First-principles data

According to MS1, Sr₂BiSbV₂O₁₀ [P1] (remark: doubtful: it includes the strain energy of another functional's geometry) has a mixing energy relative to SrBiVO₅ and SrSbVO₅ in the P1̄ structure of -3.192 meV per atom.